DFT results

Calculations on Ag4Sn [C2/m] ((100) biaxial strain, ε = +2.4%) with DFT (r2SCAN) (remark: doubtful) yield a strain energy Es of 4.715 meV/atom. With MACE-MPA-0 (machine-learned potential), we obtain for HfTiSi4 [F222] ((001) biaxial strain, ε = +1.2%) a strain energy Es of 4.219 meV/atom and a ⟨σ∥⟩ (tension positive) of 3.597 GPa. With PET-OMat-S (machine-learned potential), we obtain for BiNbO4 [Cmc2_1] ([010] axis strained uniaxially by +2%) a strain energy Es of 1.324 meV/atom and an axial stress under uniaxial loading (tensile positive) of 1.486 GPa. Calculations on In6P3AsSb2 [P3m1] (-1% uniaxial strain along [0001]) with PET-OMat-S (machine-learned potential) yield a strain energy Es of 0.754 meV/atom and an axial stress under uniaxial loading (tensile positive) of -0.776 GPa. Calculations on Ca2AuCu4As3 [P-4m2] (+1.2% biaxial strain in the (001) plane) with DFT (r2SCAN) (remark: doubtful) yield a strain energy Es of 1.397 meV/atom. With PET-OMat-S (machine-learned potential), we obtain for ZrV2C [Cmcm] ((010) biaxial strain, ε∥ = +2.4%, ε⊥ = 0) a strain energy Es of 20.63 meV/atom and a ⟨σ∥⟩ (tension positive) of 10.29 GPa. With MACE-MPA-0 (machine-learned potential), we obtain for Y4PtAl3 [Pmm2] (-4.5% biaxial strain in the (010) plane) a strain energy Es of 28.73 meV/atom and a ⟨σ∥⟩ (tension positive) of -4.727 GPa. With PET-OMat-S+D3(BJ) (machine-learned potential), we obtain for YAuOS [Cmme] ((001) biaxial strain, ε = -1%) a strain energy Es of 2.038 meV/atom and a ⟨σ∥⟩ (tension positive) of -1.917 GPa. With r2SCAN+D3(BJ), we obtain for rhombohedral Sb2Te3 [R-3m] (under +2.4% shear between [11-20] and [1-100]) a strain energy Es of 1.701 meV/atom and a shear component of the stress tensor of 0.693 GPa. Calculations on Ti2Fe [I4/mmm] ((110) biaxial strain, ε = +1%) with PET-OMat-S (machine-learned potential) yield a strain energy Es of 1.664 meV/atom and a ⟨σ∥⟩ (tension positive) of 1.828 GPa. With PET-OMat-S (machine-learned potential), we obtain for MnP-type WP (under +3.6% shear between [001] and [100]) a strain energy Es of 8.700 meV/atom and a shear component of the stress tensor of 5.235 GPa. With SOGGA, we obtain for MnFe2MgN [P4/mmm] (+2% biaxial strain in the (001) plane, other dimensions held) a strain energy Es of 11.67 meV/atom and a ⟨σ∥⟩ (tension positive) of 8.104 GPa. Calculations on fergusonite YNbO4 ((010) biaxial strain, ε = -0.75%) with CHGNet 0.3.0 (machine-learned potential) yield a strain energy Es of 1.152 meV/atom and a ⟨σ∥⟩ (tension positive) of -1.987 GPa. With DFT (PBEsol), we obtain for Mo3RuIrPt [Amm2] (uniaxially strained by +2.4% along [001], zero transverse strain) (remark: doubtful) a strain energy Es of 11.82 meV/atom. With PET-OMat-S (machine-learned potential), we obtain for Ti2NbCo6Ni3 [R3m] ((11-20) biaxial strain, ε = -0.5%) a strain energy Es of 0.666 meV/atom and a ⟨σ∥⟩ (tension positive) of -1.819 GPa. Calculations on TaTiSi4 [P2/c] (+1.5% biaxial strain in the (100) plane) with PET-OMat-S (machine-learned potential) yield a strain energy Es of 6.804 meV/atom and a ⟨σ∥⟩ (tension positive) of 4.910 GPa. Calculations on CsPdO6Br [P312] (+2.25% biaxial strain in the (11-20) plane, other dimensions held) with DFT (PBEsol) yield a strain energy Es of 5.806 meV/atom and a ⟨σ∥⟩ (tension positive) of 2.541 GPa. With DFT (PBEsol), we obtain for Sn2Ge3SSe4 [R3m] ((10-10) biaxial strain, ε = +2.4%) a strain energy Es of 6.146 meV/atom and a ⟨σ∥⟩ (tension positive) of 1.764 GPa. With DFT (PBEsol), we obtain for Cd3Zn5Se4Te4 [R3m] (-0.75% uniaxial strain along [0001]) a strain energy Es of 0.389 meV/atom and an axial stress under uniaxial loading (tensile positive) of -0.551 GPa. Calculations on Hf3Zr3PdSb2 [P-62m] (+3% biaxial strain in the (0001) plane) with PET-OMAD-S (machine-learned potential) yield a strain energy Es of 19.77 meV/atom and a ⟨σ∥⟩ (tension positive) of 5.314 GPa. With SevenNet-0 (machine-learned potential), we obtain for TaMo8 [I4/mmm] (+1% biaxial strain in the (100) plane) a strain energy Es of 2.166 meV/atom and a ⟨σ∥⟩ (tension positive) of 2.159 GPa. With Stillinger-Weber (force field), we obtain for wurtzite ZnSe [P63mc] (-2.25% uniaxial strain along [1-100]) a strain energy Es of 2.598 meV/atom and an axial stress under uniaxial loading (tensile positive) of -1.611 GPa. With Stillinger-Weber (force field), we obtain for hexagonal diamond Si ((11-20) biaxial strain, ε = -1.2%) a strain energy Es of 3.288 meV/atom and a ⟨σ∥⟩ (tension positive) of -2.205 GPa. With DFT (PBEsol), we obtain for scheelite-type YVO4 ([001] axis strained uniaxially by -3%) a strain energy Es of 5.908 meV/atom and an axial stress under uniaxial loading (tensile positive) of -5.361 GPa. Calculations on Co8Pt [I4/mmm] (uniaxially strained by +1% along [110], zero transverse strain) with MACE-MPA-0 (machine-learned potential) yield a strain energy Es of 1.090 meV/atom and an axial stress under uniaxial loading (tensile positive) of 3.001 GPa. With PET-MAD-S 1.6 (machine-learned potential), we obtain for Zr2Zn3Al3 [Pmmm] ((100) biaxial strain, ε = +0.75%) a strain energy Es of 0.979 meV/atom and a ⟨σ∥⟩ (tension positive) of 1.211 GPa. Calculations on davemaoite (CaSiO3) [Pm-3m] ([001] axis strained uniaxially by -4.5%) with PET-OMat-S (machine-learned potential) yield a strain energy Es of 16.97 meV/atom and an axial stress under uniaxial loading (tensile positive) of -13.34 GPa. Calculations on Ba2Zn2GeSn [P-6m2] (+3% uniaxial strain along [0001]) with DFT (r2SCAN) (remark: doubtful) yield a strain energy Es of 4.137 meV/atom. Calculations on Li4In2Al2Se3S5 [P1] ((100) biaxial strain, ε = +0.5%) with PET-OMAD-S (machine-learned potential) yield a strain energy Es of 0.273 meV/atom and a ⟨σ∥⟩ (tension positive) of 0.392 GPa. Calculations on LaOs4As12 [Im-3] ([111] axis strained uniaxially by -2.4%) with PET-OMat-S (machine-learned potential) yield a strain energy Es of 6.786 meV/atom and an axial stress under uniaxial loading (tensile positive) of -4.845 GPa. With r2SCAN+D3(BJ), we obtain for beta-As2Te3 ((0001) biaxial strain, ε = +2.25%) a strain energy Es of 7.613 meV/atom and a ⟨σ∥⟩ (tension positive) of 1.876 GPa. With EAM (force field), we obtain for Ta7Co6 [R-3m] (+1% uniaxial strain along [0001]) a strain energy Es of 0.868 meV/atom and an axial stress under uniaxial loading (tensile positive) of 1.889 GPa.